Calculated properties

We ran HSE06 on r²SCAN+rVV10 geometries on a 6-layer stack of BN in Ab Bc Ab Bc Ab Bc stacking (stacking sequence read from the bottom up, capital letters denote anions) (remark: not checked against measurements) and found that its contribution of layer 5 from the bottom to the conduction band minimum is 13 % and its contribution of layer 6 from the bottom to the conduction band minimum is 4 %. When the reaction C2H4* → 2 CH2* on Ru(10-11) is calculated with optB88-vdW//rev-vdW-DF2 (remark: the same calculation in rev-vdW-DF2 missed its lab check), the activation energy from the adsorbed reactant is 0.84 eV and the TS energy vs. gas-phase reactant is -0.67 eV. We ran HSE06 on r²SCAN geometries on an In atom (neighbours O at 2.11, 2.14, 2.15 and 2.30 Å; nearest metal Ga at 2.97 Å; 1.7 Å from the defect) with the most spin in its sphere at an O vacancy (charge +1; the missing O was bonded to 2 In and 1 Ga; nearest metals In at 1.7 Å, In at 2.1 Å, Ga at 2.1 Å, Ga at 3.2 Å and Zn at 3.4 Å) in amorphous oxide with a metal composition of In:Ga:Zn = 2:1:2 (remark: a learned potential made the glass; it may ionize in a larger cell; this form is never the stable one in HSE06) and found that its N_s↑ − N_s↓ in the atom's PAW sphere is 0.095 electrons, its p contribution to the atom's net spin in its projector augmented-wave (PAW) sphere is 0.058 electrons and its d spin density integrated over the atom's PAW sphere is 0.010 electrons. We ran ωB97M-V//ωB97X-D3(BJ) on the gas-phase dissociative electron attachment e⁻ + Ru(cod)(CO) → Ru(cod)⁻ + CO (cod: 1,5-cyclooctadiene) (remark: not checked against measurements) and found that its thermodynamic threshold energy at 0 K is 1.47 eV. When an O atom (bonded to C, and to Rh of the surface) of intact adsorbed CF3COOH on pristine Rh(111) (θ = 1.01 nm⁻²) is calculated with RPBE ΔSCF on r²SCAN+rVV10 geometries (remark: its lab check passed, but had no case like this), the oxygen 1s electron binding energy below the Fermi level after calibration against a single experimental peak is 530.26 eV. When (cyclopentadienyl)trimethoxohafnium adsorbed on a full inhibitor layer of bis(dimethylamino)dimethylsilane (bound by SiMe2(NMe2)2 + H* → SiC4H12N* + C2H7N; 1.7 per nm²), less one molecule per cell, on amorphous HfO2 with 6.7×10¹⁴ OH/cm² (cell footprint 1.19 nm²) is calculated with transition-state theory on optB88-vdW//r²SCAN+rVV10 (remark: not checked against measurements; one patch of a glass that a learned potential made; with estimated vibrations), the Arrhenius activation energy for molecular desorption (250 °C) is 1.94 eV, the log10[k_des,mol (s⁻¹)] at 150 °C is 1.0, the log10[k_des,mol (s⁻¹)] at 250 °C is 5.5 and the log10[k_des,mol (s⁻¹)] at 350 °C is 8.5. When the reaction In(py)* + 3 F* → In vacancy + InF3(py)(g) (py = pyridine) at a top In atom (originally bonded to 3 O and 3 F) on fluorinated bixbyite In2O3(111), with 3.4 F per nm² (1.78 nm² cell) is calculated with r²SCAN+rVV10 (remark: not checked against measurements; a state may be metastable), the E_des of the etch product is 5.72 eV. We ran RPBE//rev-vdW-DF2 on the reaction Cu(dmap)* → Cu(CH3N(CH3)CH2C(CH3)O)* + H* on Cu(111) (dmap: 1-dimethylamino-2-propoxide) (remark: this method puts whole depositions too far uphill) and found that its ΔE_rxn (species adsorbed separately) is -0.01 eV.